antiparallel bilayer of WS2 on MoS2 midway between AbA BaB and AbA CbC stacking, sites lettered from the bottom, anions in capitals, strained to a common lattice, in an applied vertical field D/ε0, positive upward, atoms held fixed | r2SCAN+rVV10 (remark: not checked against measurements) | energy relative to AbA BaB stacking at 2 V/nm: 19.96 meV per unit cell